Simulation summary

When Ti₃AuC (Cmcm) is calculated with r2SCAN, the imaginary part of the interband dielectric function at 3 eV is 12 and the imaginary part of the interband dielectric function at 5 eV is 8.8.